According to DFT (LDA), TlGaSSe in P3m1 has a volume per atom of 24.6 A^3/atom. At the DFT-PBE level, tetragonal InGaAl2Sb4 in P-4m2 shows a unit-cell edge length a of 4.471 angstrom and a unit-cell edge length c of 12.63 angstrom. At the DFT (LDA) level, the (010) surface of GeSi5 in Imm2 (11.6 Å film, hydrogen-capped) shows a computed bandgap energy of 0.85 eV. According to DFT-PBE, monoclinic Al2Si2O7 (001) in C2/c (film thickness 13.2 Å) has an ionization potential (IP) of 6.85 eV.